When a surface Si atom (bonded to Cl and 2 Si, and to O of the adsorbate; 1.9 Å below the adsorbate-free surface's top heavy atom) beside reacted benzaldehyde (inserted into a surface Si-Si bond) on silicon (100) surface in the 2×1 reconstruction with one chlorine atom bonded to each dimer atom (coverage 0.85 per nm²) is calculated with r2SCAN+rVV10 (remark: other products may be lower), the Si-Cl bond distance is 2.04 Å, the shortest Si–Si bond is 2.34 Å, the length of the longest silicon–silicon bond is 2.36 Å and the r(Si_surf–O_ads) is 1.64 Å.

We ran r2SCAN+rVV10 on a Si atom (in Cl2Si; bonded to 2 Cl, and to Co and Si of the surface) of reacted SiHCl3 (split into Cl2Si (on Co and Si), H (on Si) and Cl (on Co and Si)) on pristine CoSi2(111) terminated by a complete Si–Co–Si triple layer (coverage 0.91 per nm²) (remark: other products may be lower) and found that its Si-Cl bond distance is 2.06 Å, its Si–Co(surf) bond length is 2.17 Å, its Si–Si bond length to the surface is 2.46 Å and its perpendicular height above the outermost heavy atom of the adsorbate-free substrate is 1.7 Å.